DFT (r2SCAN) predicts that orthorhombic KRbAg<sub>2</sub>O<sub>4</sub> (Amm2, No. 38) (at 2.5 GPa) has a calculated direct band gap of 1.692 eV.

SCAN predicts that monoclinic HfZrO<sub>4</sub> (Pc, No. 7) has a calculated direct band gap of 4.681 eV.

hybrid DFT (HSE06) gives monoclinic Mg<sub>2</sub>Si<sub>2</sub>Bi<sub>3</sub>Sb (C2, No. 5) a calculated direct band gap of 0.509 eV.

DFT (r2SCAN) gives rhombohedral CaHfO<sub>3</sub> (R3c, No. 161) a calculated direct band gap of 5.351 eV.

hybrid DFT (HSE06) gives Ga3As2Sb (Cm) a calculated direct band gap of 0.380 eV.

hybrid DFT (HSE06) gives K2YBiS4 (P2/m) (+2.25% uniaxial strain along [100]) a calculated direct band gap of 3.014 eV, an E<sub>strained</sub> − E<sub>unstrained</sub> of 3.179 meV atom⁻¹ and a σ (uniaxial, tension positive) of 1.717 GPa.

hybrid DFT (HSE06) predicts that monoclinic CaMg<sub>5</sub>Se<sub>6</sub> (C2/m, No. 12) (-1% biaxial strain in the (100) plane) has a calculated direct band gap of 3.426 eV.

AM05+U predicts that Mg2CdS3 (Cc) (on the lattice of Mg2ZnS3) has a calculated direct band gap of 2.843 eV.

HISS gives orthorhombic InTaO<sub>4</sub> (Cmmm, No. 65) (on the lattice of GaTaO4) a calculated direct band gap of 5.452 eV.

DFT (PBEsol) gives Zn4SSeTe2 (No. 8) a calculated direct band gap of 0.397 eV.

hybrid DFT (HSE06) gives Lu2Ti2O7 (C2/m) (+3% uniaxial strain along [001]) a calculated direct band gap of 5.546 eV, an E<sub>strained</sub> − E<sub>unstrained</sub> of 5.182 meV atom⁻¹ and a σ (uniaxial, tension positive) of 3.971 GPa.

hybrid DFT (HSE06) gives tetragonal AgZnAsO<sub>4</sub> (I-4, No. 82) (-0.75% biaxial strain in the (001) plane) a calculated direct band gap of 3.369 eV.